First-principles data

Compound; Symmetry; Case; Functional; Remark; Intrinsic resistivity at 300 K [uOhm cm]
Mg2NiCu; Fm-3m, #225; -; DFT (r2SCAN); -; 5.1
MoRu2Co; P4/mmm, #123; -; DFT (PBEsol); -; 12.5
TiZrGe; P4/nmm, #129; -; DFT (PBEsol); -; 40.8
ScZr2N2; Immm, #71; -; DFT (r2SCAN); -; 41.3
MgAlB4; P6/mmm, #191; periodic 2/2 multilayer; DFT (r2SCAN); doubtful; 3.8
MgLaRh4; F-43m, #216; -; DFT (r2SCAN); -; 50.9
Ir3Li; P4/mmm, #123; -; DFT (PBEsol); -; 9.6
SrAgCuGe2; I-4m2, #119; -; DFT (PBEsol); -; 11.7
Mo2Al; I4/mcm, #140; -; DFT (PBEsol); -; 54.5
Lu3GaN; Pm-3m, #221; using the Sc3GaN cell parameters; DFT (r2SCAN); -; 19.5
HfPt2; Cmcm, #63; -; DFT (r2SCAN); -; 31.8
Ru7Rh; Fmm2, #42; -; DFT (PBEsol); -; 8.1